## SnPbAu4P4 in No. 38, (001)-plane biaxial strain: -1.5%
DFT (r2SCAN) results
strain-induced change in total energy: 5.602 meV atom⁻¹
mean in-plane stress σ∥ (positive = tensile): -2.986 GPa

## cubic ZrBaO3 in No. 221, -1.6% axial strain in the [110] direction
SevenNet-0 (machine-learned potential) results
strain-induced change in total energy: 2.673 meV atom⁻¹
σ (uniaxial, tension positive): -3.480 GPa

## CuCo3 in No. 164, (11-20)-plane biaxial strain: +1.5%
DFT-PBEsol results
remark: doubtful
strain-induced change in total energy: 5.877 meV atom⁻¹

## Hf3NbN4 in C2/m, +2.4% biaxial strain in the (010) plane, other dimensions held
PET-OMat-S (machine-learned potential) results
strain-induced change in total energy: 23.68 meV atom⁻¹
mean in-plane stress σ∥ (positive = tensile): 13.04 GPa

## In2GaSb3 in Imm2, -4.5% uniaxial strain along [010]
DFT (r2SCAN) results
strain-induced change in total energy: 15.66 meV atom⁻¹
σ (uniaxial, tension positive): -3.409 GPa

## SnIn4Ag5 in No. 8, (010)-plane biaxial strain: +2%
DFT-PBEsol results
remark: doubtful
strain-induced change in total energy: 3.893 meV atom⁻¹

## Sc2YLaO6 in No. 164, (0001)-plane biaxial strain: -1.5%
MACE-MPA-0 (machine-learned potential) results
strain-induced change in total energy: 4.554 meV atom⁻¹
mean in-plane stress σ∥ (positive = tensile): -3.370 GPa

## Ti2ZrPb3O9 in No. 6, biaxially strained by +2.25% in the (001) plane, cell otherwise fixed
DFT-PBEsol results
strain-induced change in total energy: 9.719 meV atom⁻¹
mean in-plane stress σ∥ (positive = tensile): 5.295 GPa

## ZrMoN2 in P-6m2, +0.5% biaxial strain in the (0001) plane
PET-OMAD-S (machine-learned potential) results
strain-induced change in total energy: 0.997 meV atom⁻¹
mean in-plane stress σ∥ (positive = tensile): 2.504 GPa

## AgInAsI in R3m, -3% biaxial strain in the (11-20) plane
DFT (LDA) results
strain-induced change in total energy: 12.91 meV atom⁻¹
mean in-plane stress σ∥ (positive = tensile): -2.295 GPa

## rutile TiO2, (001)-plane biaxial strain: -0.75%
DFT-PBE results
strain-induced change in total energy: 1.448 meV atom⁻¹
mean in-plane stress σ∥ (positive = tensile): -2.590 GPa

## Ti2SrBaO6 in No. 123, +0.5% axial strain in the [001] direction
PET-OMat-S (machine-learned potential) results
strain-induced change in total energy: 0.217 meV atom⁻¹
σ (uniaxial, tension positive): 1.128 GPa

## NbHfPb2O6 in No. 123, uniaxial ε_[001] = +1%, ε⊥ = 0
MACE-MPA-0 (machine-learned potential) results
strain-induced change in total energy: 1.218 meV atom⁻¹
σ (uniaxial, tension positive): 2.722 GPa

## Si3GeC2 in Cc, -2.4% biaxial strain in the (001) plane
DFT-PBEsol results
strain-induced change in total energy: 21.08 meV atom⁻¹
mean in-plane stress σ∥ (positive = tensile): -10.62 GPa

## GeSi7 in Pm, +2.4% uniaxial strain along [001], other dimensions held
Tersoff (force field) results
strain-induced change in total energy: 6.097 meV atom⁻¹
σ (uniaxial, tension positive): 3.958 GPa

## cubic diamond (C), -1.5% axial strain in the [110] direction
r²SCAN+D3(BJ) results
strain-induced change in total energy: 4.896 meV atom⁻¹
σ (uniaxial, tension positive): -18.92 GPa